{"compound": "reaction Ru(tmm)(CO)3* + O* → Ru(tmm)(CO)2* + CO2* on Ru(0001) precovered with 5.0 O per nm²", "system": "1.59 nm² cell, tmm: trimethylenemethane", "method": "harmonic transition-state theory on optB88-vdW//rev-vdW-DF2", "remark": "the same calculation in rev-vdW-DF2 missed its lab check on clean surfaces' barriers; may be too fast, as any rise to the separated fragments isn't counted", "log10 of the forward rate constant in s⁻¹ at 200 °C, per site at unit coverages": -1.5, "log10 of the forward rate constant in s⁻¹ at 300 °C, per site at unit coverages": 1.0, "log10 of the forward rate constant in s⁻¹ at 400 °C, per site at unit coverages": 2.7}
{"compound": "reaction Rh(acac)3* → Rh(CH3C(O)CHC(CH2)O)(acac)2* + H* on Rh(111) precovered with 23.5 B per nm²", "system": "1.57 nm² cell, acac: acetylacetonate", "method": "optB88-vdW//rev-vdW-DF2", "remark": "this method puts whole depositions too far uphill; the surface itself rearranges; the layer rearranges into a higher form than its reference, and a lower one may exist; the layer has a lower arrangement that the search missed; the search may have missed a lower arrangement of the layer", "surface reaction energy ΔE, each adsorbate in its own cell [eV]": -2.82}
{"compound": "AlN(10-10), with one NH2 on each top Al and one H on each top N", "system": "band of the free N-H stretch of hydrogen-bonded NH2 bonded to Al (one mode per cell) at the reacting site after the step N-H* + HfCl4 → N-HfCl3* + HCl, 0.9 nm² cell", "method": "r²SCAN+rVV10", "remark": "noisy force constants; the product may have lower forms", "bond-parallel Cartesian force constant k_∥ between the two bonded atoms [eV/Å²]": 42.1}
{"compound": "GeOCl⁺ + Cl dissociation pathway of isolated GeOCl2⁺", "method": "ωB97M-V//ωB97X-D3(BJ)", "remark": "not checked against measurements", "D(0 K) [eV]": 2.50}
{"compound": "α-cristobalite SiO2(101) with 4.9 Q³ silanols/nm²", "system": "N atom (in C6H18HfN3OZn; bonded to 2 C, Zn and Hf) of the adsorbed product of the step Zn-O-H* + Hf(NMe2)4 → Zn-O-Hf(NMe2)3* + HNMe2 (earlier: ZnMe2 binds at O-H and loses Me as CH4, then H2O replaces the grafted group's Me with OH, releasing CH4), θ = 0.61 nm⁻²", "method": "r²SCAN on r²SCAN+rVV10 geometries", "remark": "the product may have lower forms", "Bader charge on N in the ground state [e]": -1.30, "QTAIM charge of N in the presence of the core hole, including the hole's charge [e]": -1.21, "Bader electrons gained by the adsorbate upon core-hole creation (overestimates the charge transfer)": 0.10}
{"compound": "4H-SiC", "space_group": "P63mc", "system": "interstitial W, net spin 1 μB at charge +3 and 0 μB at charge +2", "method": "HSE06", "remark": "such barriers missed their lab check, and real ones can be far lower", "classical h⁺ capture barrier (CCD curve crossing, q_initial = +2) [eV]": 0.04, "nonradiative hole capture barrier in the Marcus approximation, charge state +2 before capture [eV]": 0.02}
{"compound": "vacant O site in low-density amorphous InGaZnO4 (mass density 4.75 g/cm³)", "system": "model 2 (168 atoms/cell)", "method": "r2SCAN", "remark": "a learned potential made the glass; not checked against measurements", "activation energy for long-range migration out of the deepest trap site, charge +2 [eV]": 1.88}
{"compound": "Cp adlayer on Al-terminated Al3Ti(110)", "system": "A = 1.4 nm²", "method": "rev-vdW-DF2", "remark": "not checked against measurements; lies above a mixture of thinner and denser layers in rev-vdW-DF2", "mean energy of formation per adsorbate from CH4(g) and H2(g) at 5.0 per nm² [eV]": 5.90}
{"compound": "bare, unpassivated (100) MgO", "system": "Zr atom (bonded to 3 N and 5 C, and to O of the surface) of intact adsorbed ZrCp(NMe2)3, θ = 0.71 nm⁻²", "method": "PBEsol ΔSCF on r²SCAN+rVV10 geometries", "remark": "not checked against measurements; a bond of the surface opens; less sure for a transition metal in a compound", "core-level Zr 3d5/2 binding-energy shift (relative to Zr bonded to 3 N and 5 C in gaseous ZrCp(NMe2)3) [eV]": 0.11}
{"compound": "the gas-phase silylation TiI4 + Si2H6 → Ti(SiH3)I3 + SiH3I", "method": "r²SCAN-D4//ωB97X-D3(BJ)", "remark": "not checked against measurements", "heat of reaction ΔH at 298 K [kJ mol⁻¹]": 94.5}
{"compound": "Al3Ru2", "space_group": "I4/mmm", "system": "Os2Al3 structure, under uniaxial tensile stress along [100]", "method": "r2SCAN", "volumetric strain at a tensile strain of 1% [%]": 0.5, "volumetric strain at a tensile strain of 2.5% [%]": 1.1, "volumetric strain at a tensile strain of 5% [%]": 2.2, "volumetric strain at a tensile strain of 7.5% [%]": 3.4, "volumetric strain at a tensile strain of 10% [%]": 4.5, "volumetric strain at a tensile strain of 12.5% [%]": 5.5}
{"compound": "free-standing (001) slab of antipolar orthorhombic (Pbca) HfO2 with 6 cation layers", "system": "hkl in the 10.0 × 5.2 × 5.0 Å cell setting, NH-for-O substitution at 2 per 52 Å² on each face", "method": "LDA on r²SCAN+rVV10 geometries", "remark": "not checked against measurements; sensitive to the arrangement of H", "magnitude of the vacuum potential step across the slab [eV]": 0.00}